1T-PtS₂ in P3̄m1, on the lattice of PtSe2 | HSE06 | computed direct gap Eg,dir: 1.121 eV